* Ga-substituted wurtzite Al0.75Sc0.25N (33.3% cation-site substitution), stress-free, one quasi-random Al20Ga16Sc12N48 cell: HSE (remark: not checked against measurements) lattice constant a 3.241 Å, lattice constant c 5.100 Å